{"formula": "GaAs", "case": "Sb atom occupying a Ga lattice site, 3.7% Sb", "xc": "r²SCAN", "remark": "doubtful: the k-mesh, or the interpolation on it, may be too coarse", "mean dopant-site bond length (CN = 4) [Å]": 2.710}
{"formula": "Ba2Si", "sg": "Pnma", "case": "(001) surface plane, 19.9 Å film", "xc": "HSE", "theoretical bandgap energy [eV]": 0.28}
{"formula": "BaMgAu2Zn", "case": "(100) film, about 9 Å thick, with Cd for the outermost Au", "xc": "WC", "mean density of states in a window of roughly ±0.2 eV centred on EF [states/eV per atom]": 0.577}
{"formula": "AgCoF4", "sg": "P2/m", "case": "Zn substituting for Co, 1 in 4", "xc": "r²SCAN", "net μ_spin per cell [Bohr magnetons]": 3, "maximum local spin moment [Bohr magnetons]": 3.172}